Simulation summary

- (0001)-oriented β-Si$_3$N$_4$ with 6.0 NH$_2$ and 6.0 NH surface species per nm², band of the Si-N stretch of NH2 bonded to Si (mixed with the motion of the slab's own bonds; 4 modes per cell) at the reacting site before the step Ru(chd)(CO)3 → Ru(chd)(CO)2* + CO (chd = 1,3-cyclohexadiene), 1.5 nm² cell: rev-vdW-DF2 (remark: such values missed their lab check in r2SCAN+rVV10) intensity-weighted harmonic frequency ΣI_iω_i/ΣI_i 808 cm⁻¹